First-principles data

Compound & Space group & System & Functional & Remark & Result \\
\hline
InAl$_3$Sb$_2$As$_2$ & R3m, rhombohedral & -2.25% biaxial strain in the (0001) plane, other dimensions held & mBEEF & - & E(ε) − E(0) 13.20 meV/atom; direction-averaged in-plane stress σ$_{ip}$ (positive for tension) -3.531 GPa \\
SnSi$_4$Ge$_4$C & Cm, monoclinic & +0.75% biaxial strain in the (100) plane & r²SCANh+SOC & - & E(ε) − E(0) 1.361 meV/atom; direction-averaged in-plane stress σ$_{ip}$ (positive for tension) 1.458 GPa \\
Na2CO3 & P63/mmc & -1.5% biaxial strain in the (0001) plane, other dimensions held & PBEsol & - & E(ε) − E(0) 2.818 meV/atom; direction-averaged in-plane stress σ$_{ip}$ (positive for tension) -2.552 GPa \\
AlN & - & +3.38% shear strain between [11-20] and [1-100] & MEAM (force field) & - & E(ε) − E(0) 2.115 meV/atom; σ$_{shear}$ 1.754 GPa \\
C$_3$H$_3$BrN$_2$O$_3$ & P2$_1$/m, monoclinic & -0.5% biaxial strain in the (100) plane & r²SCAN+D3(BJ) & - & E(ε) − E(0) 0.044 meV/atom; direction-averaged in-plane stress σ$_{ip}$ (positive for tension) -0.135 GPa \\
Sn$_5$CdTe$_6$ & C2/m, monoclinic & +3% uniaxial strain along [010], other dimensions held & r2SCAN & - & E(ε) − E(0) 6.261 meV/atom; uniaxial stress (tension positive) 2.105 GPa \\
Sr$_2$SnO$_4$ & P4$_2$/ncm, tetragonal & +1% uniaxial strain along [001] & PET-OMAD-S+D3(BJ) (machine-learned potential) & - & E(ε) − E(0) 0.680 meV/atom; uniaxial stress (tension positive) 1.530 GPa \\
AlGaTe2 & Cm & -1.5% biaxial strain in the (001) plane & SevenNet-l3i5+D3(BJ) (machine-learned potential) & - & E(ε) − E(0) 3.448 meV/atom; direction-averaged in-plane stress σ$_{ip}$ (positive for tension) -1.199 GPa \\
Sc$_2$NbB$_6$ & P6/mmm, hexagonal & +5.4% shear strain between [11-20] and [1-100] & PET-OMAD-S (machine-learned potential) & - & E(ε) − E(0) 20.75 meV/atom; σ$_{shear}$ 13.14 GPa \\
Cd$_4$SnSe$_5$ & I4/mmm, tetragonal & +1.5% uniaxial strain along [110], other dimensions held & PET-OMat-S (machine-learned potential) & - & E(ε) − E(0) 1.656 meV/atom; uniaxial stress (tension positive) 1.390 GPa \\
SrTa$_2$O$_6$ & P$\bar{3}$1m, trigonal & +2.4% biaxial strain in the (10-10) plane & MS0 & - & E(ε) − E(0) 7.362 meV/atom; direction-averaged in-plane stress σ$_{ip}$ (positive for tension) 3.551 GPa \\
SnHg$_3$Se$_4$ & I$\bar{4}$2m, tetragonal & -1% uniaxial strain along [100] & MACE-MPA-0 (machine-learned potential) & - & E(ε) − E(0) 0.084 meV/atom; uniaxial stress (tension positive) -0.086 GPa \\
Ag$_{15}$P$_4$S$_{16}$Cl$_3$ & I$\bar{4}$3d, cubic & -1.5% biaxial strain in the (110) plane & PBEsol & doubtful: the cells may differ in a second way, such as a distortion that only some of them made, so their differences needn't come from the stated change & E(ε) − E(0) -1.087 meV/atom; direction-averaged in-plane stress σ$_{ip}$ (positive for tension) -0.150 GPa \\
A15 Nb3Si & Pm-3n & -1.5% biaxial strain in the (001) plane & PET-OMat-S (machine-learned potential) & - & E(ε) − E(0) 5.021 meV/atom; direction-averaged in-plane stress σ$_{ip}$ (positive for tension) -3.737 GPa \\
Mo$_4$Au$_3$O$_{12}$ & Im$\bar{3}$, cubic & +1% biaxial strain in the (001) plane & PET-OMat-S (machine-learned potential) & - & E(ε) − E(0) 2.116 meV/atom; direction-averaged in-plane stress σ$_{ip}$ (positive for tension) 2.594 GPa \\
Ta6Mo & I4/mmm & -4.5% biaxial strain in the (110) plane, other dimensions held & EAM (force field) & - & E(ε) − E(0) 114.4 meV/atom; direction-averaged in-plane stress σ$_{ip}$ (positive for tension) -25.75 GPa \\